1. gas-phase reaction Ru(acac)2(CO)2 → Ru(acac)2(CO) + CO, acac: acetylacetonato: a collision-limit estimate on ωB97M(2)//PBE0-D3(BJ) (remark: not checked against measurements) log10 of an upper bound on the high-pressure rate constant in s⁻¹ at 200 °C -1.0, log10 of an upper bound on the high-pressure rate constant in s⁻¹ at 300 °C 2.3, log10 of an upper bound on the high-pressure rate constant in s⁻¹ at 400 °C 4.6
2. hydroxylated monoclinic ZrO₂(1̄11) with 4.5 bridging OH nm⁻², (1-ethyl-1,4-cyclohexadiene)(ethylbenzene)ruthenium adsorbed, 10 Pa gas pressure, 1.33 nm² cell: transition-state theory on optB88-vdW//r²SCAN+rVV10 (remark: not checked against measurements) base-10 logarithm of the equilibrium fractional coverage of the intact adsorbate at 250 °C, without reactions -3.7
3. c-elemental silicon, defect pair of the C interstitial and C at a substitutional site, charge -1, spin 1/2, about C2v symmetry, nucleus: Si with 4 Si at 2.34 to 2.36 Å, 5.49 Å from the atom with the most spin, mean of 4 alike: hybrid DFT (HSE06) (remark: the isotropic part lacks core polarization) ²⁹Si principal hyperfine coupling constant (smallest in magnitude) -8.72 MHz, middle principal silicon-29 HFC value by magnitude -8.96 MHz, largest-magnitude principal component of A(²⁹Si) -11.6 MHz
4. interstitial O in the subsurface of Si-terminated NiSi₂(111), weakest-bound of 3 O_ads per cell (5.9 nm⁻²) taken to its lowest-energy O_sub site ≤ 2.58 Å deep, the rest remaining O_ads: RPBE on rescaled rev-vdW-DF2 geometries (remark: the same calculation in rev-vdW-DF2 missed its lab check on pure metals; the layer reconstructs the surface, and other reconstructions may be lower; a whole plane shifted sideways, so it may depend on the slab's size; reference state: metastable, as a structure with a displaced host atom lies lower) E − E(O on surface) 1.01 eV
5. α-aluminium oxide in R3̄c, Ru atom occupying an Al lattice site, μ_tot(q = +1) = 2 μB, μ_tot(q = 0) = 1 μB: DFT (r2SCAN) (remark: such energies were too low in their lab check) vertical emission energy for radiative electron capture at charge state +1 4.00 eV, Franck-Condon photoionization energy for electron release from charge 0 5.93 eV, vertical emission energy for radiative hole capture at charge state 0 1.22 eV, vertical absorption energy for exciting a valence band electron to the defect at charge +1 3.15 eV
6. monoclinic hafnium dioxide in P2₁/c, defect pair of the N interstitial and a Ti atom occupying a Hf lattice site, C1 geometry, q = +3: PBEsol at r²SCAN's lattice (remark: the structure may be metastable in r2SCAN) average N–O bond length (3 bonds of the defect N, 96-site supercell) 1.423 Å
7. gas-phase reaction Ir(acac)(C4H6) → Ir(acac) + butadiene, C4H6: butadiene, acac: acetylacetonato: PBE0-D3(BJ) (remark: not checked against measurements) bond-breaking enthalpy at 298 K 410.5 kJ/mol, reaction entropy at a temperature of 298 K and a pressure of 1 bar 195 J/(mol K)
8. gaseous SnCl3(OPh), name: trichloro(phenoxo)tin: binary-encounter-Bethe (BEB) theory on Hartree-Fock orbitals with an ωB97M-V threshold (remark: not checked against measurements) total ionization cross section at an incident electron energy of 10 eV 0.291 Å², total ionization cross section at an incident electron energy of 12 eV 0.981 Å², total ionization cross section at an incident electron energy of 15 eV 2.91 Å², total ionization cross section at an incident electron energy of 20 eV 8.26 Å², total ionization cross section at an incident electron energy of 30 eV 16.2 Å², total ionization cross section at an incident electron energy of 50 eV 23.1 Å²
9. ThSi2-type barium digermanide in I4₁/amd, r2SCAN-optimized geometry: DFT (r2SCAN) ρλ along the a axis at constant λ 28.2 ×10⁻¹⁶ Ω m², product of bulk resistivity and electron mean free path for current along c, with constant mean free path 44.3 ×10⁻¹⁶ Ω m², ρλ product (constant mean free path, from the direction-averaged conductivity) 32.1 ×10⁻¹⁶ Ω m²
10. wurtzite ZnO:Al with 12.5% cation-site substitution and 6.25% of cation sites vacant for charge compensation, zero stress, one Zn₃₉Al₆O₄₈ special quasirandom structure (SQS): hybrid DFT (HSE06) (remark: the same calculation in r2SCAN+rVV10 missed its lab check) optical dielectric constant normal to the c-axis 3.46, electronic dielectric constant along [0001] 3.51
11. O-site vacancy in 1:5 In:Zn amorphous oxide (cation atomic ratio), 150-atom supercell, sample 5: DD-PBE0 + transition-state theory with r²SCAN prefactors (remark: a learned potential made the glass; not checked against measurements; the highest saddle's energy is only estimated) log10 of the defect diffusion coefficient in cm²/s for charge state +2 at 100 °C -18.8, log10 of the defect diffusion coefficient in cm²/s for charge state +2 at 200 °C -14.8, log10 of the defect diffusion coefficient in cm²/s for charge state +2 at 300 °C -12.3, log10 of the defect diffusion coefficient in cm²/s for charge state +2 at 400 °C -10.6
12. F⁻ formation from gas-phase CFBrI⁻ by neutral loss of CBrI: ωB97M-V//ωB97X-D3(BJ) (remark: not checked against measurements) 0 K dissociation energy 3.40 eV
13. SiF₃N(CH₃)₂* → SiF₂N(CH₃)₂* + F* on the Si-terminated TaSi₂(101̄2) surface: RPBE//rev-vdW-DF2 (remark: not checked against measurements) reaction energy with each species adsorbed separately -0.60 eV
14. wurtzite AlN alloyed with Sc at 45.8% of the cation sites, zero stress, one Al₂₆Sc₂₂N₄₈ special quasirandom structure (SQS): hybrid DFT (HSE06) (remark: the same calculation in r2SCAN+rVV10 missed its lab check) optical dielectric constant normal to the c-axis 4.95, electronic dielectric constant along [0001] 5.22
15. gas-phase reaction ZnH(OtBu) → ZnH(OH) + Me2C=CH2: PBE0-D3(BJ) magnitude of the imaginary vibrational frequency at the first-order saddle point 1828 cm⁻¹, R_TS(C-H) for bond breaking 1.351 Å, R_TS(O-C) for bond breaking 1.943 Å, forming O-H bond length in the transition state 1.272 Å
16. an O vacancy holding one H in amorphous In-Ga-Zn oxide (In:Ga:Zn = 10:1:1): hybrid DFT (HSE06) (remark: a learned potential made the glass; not checked against measurements; in r2SCAN it would probably ionise first at some sites) σ_sites of the minimum single-hop barrier for H moving from a metal to a hydroxyl, q = +1 0.30 eV, site-to-site standard deviation of the lowest H hopping barrier, metal-to-metal hops, q = +1 0.48 eV